Computed values

| crystal | system | theory | remark | O 1s XPS binding energy shift (initial-state approximation) referenced to the mean of all O sites in the defect-free film [eV] | initial-state O 1s core-level shift (CLS) from the same atom's binding energy in the pristine structure [eV] |
|---|---|---|---|---|---|
| amorphous In-Zn oxide (In:Zn = 1:3) | O atom (bonded to 5 Zn; 2.94 Å from the defect) at interstitial H (charge -1; as H on metal; nearest metals Zn at 1.6 Å, In at 1.9 Å, Zn at 2.7 Å, Zn at 3.0 Å and Zn at 3.1 Å) | r2SCAN | not checked against measurements; a learned potential made the glass; usually not the lowest form at this charge; without the cell's charged background, about 0.2 eV higher per unit of positive charge; with the core hole its sign may differ | -0.31 | -0.08 |
| amorphous In-Zn-O with In:Zn = 1:5 | O atom (bonded to 4 Zn; 2.82 Å from the defect) at interstitial H (charge -1; as a hydroxyl; nearest metals Zn at 2.2 Å, Zn at 2.3 Å, Zn at 2.4 Å, Zn at 2.4 Å and Zn at 2.5 Å) | r2SCAN | not checked against measurements; a learned potential made the glass; metals trap two of the electrons, and in HSE06 such forms are almost never as stable as charge +1; includes a lasting rearrangement of the glass; without the cell's charged background, about 0.2 eV higher per unit of positive charge; with the core hole its sign may differ | -0.50 | -0.58 |
| a-InGaZnO (In:Ga:Zn = 2:1:3) | O atom (bonded to 1 In, 1 Ga and 1 Zn; 3.11 Å from the defect) at interstitial H (charge -1; as a hydroxyl; nearest metals Zn at 2.6 Å, Zn at 2.6 Å, In at 2.6 Å, In at 2.8 Å and In at 2.8 Å) | r2SCAN | not checked against measurements; a learned potential made the glass; it may ionize in a larger cell; metals trap two of the electrons, and in HSE06 such forms are almost never as stable as charge +1; includes a lasting rearrangement of the glass; without the cell's charged background, about 0.2 eV higher per unit of positive charge; with the core hole its sign may differ | 0.23 | 0.00 |
| a-InGaZnO (In:Ga:Zn = 1:2:1) | O atom (bonded to 2 In, 1 Ga and 1 Zn; to 2 In and 1 Ga without the defect; 3.59 Å from the defect) at an O vacancy holding two H (charge +2; as one H on metal and a hydroxyl; the missing O was bonded to 2 Ga and 1 Zn; nearest metals Ga at 1.7 Å, Zn at 2.1 Å, Ga at 2.9 Å, Ga at 3.1 Å and Zn at 3.3 Å) | r2SCAN | not checked against measurements; a learned potential made the glass; includes a lasting rearrangement of the glass; without the cell's charged background, about 0.2 eV higher per unit of positive charge; with the core hole its sign may differ | 0.24 | 0.62 |
| a-InGaZnO (In:Ga:Zn = 2:1:1) | O atom (bonded to 2 Ga and 1 Zn; to 2 Ga and 2 Zn without the defect; 2.45 Å from the defect) at an O vacancy holding two H (charge +2; as one H on metal and a hydroxyl; the missing O was bonded to 1 In, 2 Ga and 1 Zn; nearest metals Ga at 1.7 Å, Zn at 2.0 Å, In at 2.2 Å, Ga at 2.9 Å and In at 3.8 Å) | r2SCAN | not checked against measurements; a learned potential made the glass; without the cell's charged background, about 0.2 eV higher per unit of positive charge; with the core hole its sign may differ | 0.47 | 0.16 |
| a-InGaZnO (In:Ga:Zn = 3:2:1) | O atom (bonded to 2 In and 2 Ga; 3.08 Å from the defect) at an O vacancy holding one H (charge +1; as H on metal; the missing O was bonded to 1 In, 1 Ga and 1 Zn; nearest metals Ga at 1.8 Å, Zn at 1.9 Å, In at 2.3 Å, Ga at 3.2 Å and Ga at 3.5 Å) | r2SCAN | not checked against measurements; a learned potential made the glass; without the cell's charged background, about 0.2 eV higher per unit of positive charge; with the core hole its sign may differ | 0.56 | 0.19 |
| a-InGaZnO (In:Ga:Zn = 3:1:1) | O atom (bonded to 3 In and 1 Zn; 3.36 Å from the defect) at an O vacancy holding one H (charge -1; as H on metal; the missing O was bonded to 2 In and 2 Zn; nearest metals Zn at 1.9 Å, In at 2.2 Å, In at 2.3 Å, Zn at 2.3 Å and Zn at 3.0 Å) | r2SCAN | not checked against measurements; a learned potential made the glass; it may ionize in a larger cell; metals trap two of the electrons, and in HSE06 such forms are almost never as stable as charge +1; without the cell's charged background, about 0.2 eV higher per unit of positive charge; with the core hole its sign may differ | 0.13 | 0.23 |
| non-crystalline InGaZnO4 | O atom (neighbours Ga at 1.84 Å (which has 4 O), In at 2.12 Å (5 O), In at 2.16 Å (5 O); 3.27 Å from the defect) at an O vacancy with one H 3.4 Å away (charge -1; as H on metal; the missing O was bonded to 3 In and 1 Ga; the metals nearest to the vacant site are Ga at 1.5 Å, Zn at 1.9 Å, Ga at 2.2 Å, Zn at 3.2 Å and Ga at 3.3 Å) | r2SCAN | not checked against measurements; a learned potential made the glass; metals trap two of the electrons, and in HSE06 such forms are almost never as stable as charge +1; without the cell's charged background, about 0.2 eV higher per unit of positive charge; with the core hole its sign may differ | -0.01 | -0.47 |
| amorphous In-Ga-Zn oxide (In:Ga:Zn = 1:3:6) | O atom (bonded to 1 Ga and 2 Zn; 2.68 Å from the defect) at an O vacancy holding one H (charge -1; as H on metal; the missing O was bonded to 4 Zn; nearest metals Zn at 1.6 Å, Zn at 1.8 Å, Zn at 1.8 Å, Zn at 2.3 Å and Zn at 3.1 Å) | r2SCAN | not checked against measurements; a learned potential made the glass; metals trap two of the electrons, and in HSE06 such forms are almost never as stable as charge +1; without the cell's charged background, about 0.2 eV higher per unit of positive charge; with the core hole its sign may differ | -0.46 | -0.21 |
| a-InGaZnO (In:Ga:Zn = 2:1:2) | O atom (bonded to 1 In, 1 Ga and 1 Zn; to 2 In, 1 Ga and 1 Zn without the defect; 2.43 Å from the defect) at an O vacancy (charge 0; the missing O was bonded to 2 In and 1 Zn; nearest metals In at 1.9 Å, Zn at 2.3 Å, Zn at 2.6 Å, In at 2.7 Å and Zn at 3.2 Å) | r2SCAN | not checked against measurements; a learned potential made the glass; it may ionize in a larger cell; with the core hole its sign may differ | -0.15 | -0.20 |
| a-InGaZnO (In:Ga:Zn = 5:1:3) | O atom (bonded to 3 In; 3.31 Å from the defect) at an O vacancy with one H 2.5 Å away (charge -1; as H on metal; the missing O was bonded to 3 In and 1 Zn; the metals nearest to the vacant site are In at 1.6 Å, In at 1.8 Å, Zn at 2.7 Å, In at 2.7 Å and In at 3.3 Å) | r2SCAN | not checked against measurements; a learned potential made the glass; metals trap two of the electrons, and in HSE06 such forms are almost never as stable as charge +1; without the cell's charged background, about 0.2 eV higher per unit of positive charge; with the core hole its sign may differ | -0.63 | -0.26 |
| a-InGaZnO (In:Ga:Zn = 1:3:2) | O atom (bonded to 1 Ga and 2 Zn; to 1 Ga and 3 Zn without the defect; 3.69 Å from the defect) at interstitial H (charge +1; as a hydroxyl; nearest metals Ga at 2.4 Å, In at 2.6 Å, Ga at 2.7 Å, Zn at 2.9 Å and Ga at 3.2 Å) | r2SCAN | not checked against measurements; a learned potential made the glass; without the cell's charged background, about 0.2 eV higher per unit of positive charge; with the core hole its sign may differ | -0.17 | 0.19 |